Simulation summary

According to HSE, orthorhombic Hf<sub>2</sub>LaRbO<sub>6</sub> (space group Pmc2<sub>1</sub>) has a theoretical band gap of 5.4 eV.
According to r2SCAN+rVV10, tetragonal Zn<sub>2</sub>AcGe<sub>2</sub> (space group I4/mmm) has a theoretical band gap of 0.0 eV.
At the HSE level, orthorhombic PtK<sub>2</sub>S (space group Cmcm) shows a theoretical band gap of 0.3 eV.
According to HSE, orthorhombic In<sub>3</sub>SbAs<sub>2</sub> (space group Imm2) has a theoretical band gap of 0.1 eV.